Simulation summary

formula & space group & method & result \\
\hline
sodium bismuth uranium selenide (Na3Bi2USe6) & C2/m, no. 12 & r2SCAN+rVV10 shifted to the HSE06 gap & calculated onset above band gap 0.27 eV; onset of direct absorption at 10 per μm 3.59 eV; direct absorption at 589 nm 8.1 per μm; efficiency of an ideal solar cell 0.5 μm thick by direct absorption 26.6 % \\
Sc2MgRh3 & P-3m1 & r²SCAN & reflectance (450 nm) 37 %; reflectance (550 nm) 52 %; reflectance (633 nm) 58 %; reflectance (650 nm) 60 % \\
Ti4Pd2In5 & P2/m & r²SCAN & energy of formation -0.37 eV per atom \\
scandium aluminum boride (Sc2AlB6) & Pbam, no. 55 & r²SCAN & mean interband ε2 from 800 to 2500 nm 31 \\
lanthanum magnesium titanium oxide (La10MgTi7O30) & P3, no. 143 & r²SCAN & nearest neighbours (Ti–O) 1.83 Å; nearest neighbours (Mg–O) 2.04 Å; nearest neighbours (La–O) 2.38 Å \\
cobalt manganese tungsten oxide (CoMnWO6) & P-31c, no. 163 & HSE06 & sizes of the largest moments within atomic spheres (Co) 2.66 μB; sizes of the largest moments within atomic spheres (Mn) 2.59 μB \\
Mg6InSn12 intermetallic & R-3, no. 148 & r²SCAN & energy of formation 0.08 eV per atom \\
Sc4Ga3Al intermetallic & Pmm2, no. 25 & r²SCAN & electrons per atom (filled shells, Sc 3d) 1.7; band centre from the Fermi level (filled shells, Sc 3d) -1.32 eV; electrons per atom (filled shells, Ga 4s) 1.2; band centre from the Fermi level (filled shells, Ga 4s) -6.40 eV; electrons per atom (filled shells, Ga 4p) 2.6; band centre from the Fermi level (filled shells, Ga 4p) -2.15 eV \\